Computed values

| formula | symmetry | case | functional | remark | ionization energy [eV] |
|---|---|---|---|---|---|
| K2CuO2 (potassium copper oxide) | I4/mmm, tetragonal | (110) slab, 10.9 Å thick | DFT-r2SCAN | - | 3.6 |
| AgGaP2Se6 | P-31c, trigonal | 2D form, thickness of 2 layers | r2SCAN+D3(BJ) | - | 5.6 |
| Cs5CuSb2 (cesium copper antimonide) | R-3m, rhombohedral | (11-20) slab, 12.7 Å thick | DFT (LDA) | - | 1.5 |
| BeCu2Br4 (beryllium copper bromide) | I-42m, tetragonal | (100) slab, 11.2 Å thick | r2SCAN+SOC | - | 5.8 |
| In2Ga4Te5Se | - | neutral Se-on-Te antisite (site 5 of 5) in a sheet, 36-atom cell | DFT-HSE06 | doubtful | 5.6 |
| ZrS2I2 | P-1 | sheet, 3 layers | HISS | - | 6.9 |
| MoSi2O6(001) slab | C2/c, monoclinic | 4.9 Å thick | DFT-HSE06 | - | 5.4 |
| Ca2PbSnO6 (calcium lead tin oxide) | P2_1/c, monoclinic | (010) slab, 11.6 Å thick | AM05 | - | 6.0 |